Simulation summary

CsSnBiBr6 (P-31c, trigonal) was studied in PBEsol, where its calculated E_gap equals 2.41 eV.
Within r2SCAN, Ti substituting for Ta in TaMn2Ga (Fm-3m) (1 in 8) (remark: doubtful) is found to have an a-axis lattice constant of 6.144 Å, a mean dopant–neighbour distance over the 8 closest atoms of 2.661 Å and a relative change in mean atomic volume of -0.314 %.
Within PBEsol, TiTaGe (I4/mmm) is found to have a bulk modulus K of 158 GPa.
Cs2PbSnGeTe4 (Cm, monoclinic) was studied in HSE06, where its average volume per atom equals 39.3 Å³ per atom.